- TiTaPd2Si2 (Amm2): DFT (r2SCAN) formation enthalpy -0.36 eV/atom
- Nb4GeSiN2 (P-6m2): hybrid DFT (HSE06) (remark: doubtful: it includes the strain energy of another functional's geometry) formation enthalpy -0.75 eV/atom
- Pb2SeTe (P-6m2): hybrid DFT (HSE06) formation enthalpy -0.42 eV/atom
- K3Au2I (P4/mmm): vdW-DF3-opt1 formation enthalpy -0.74 eV/atom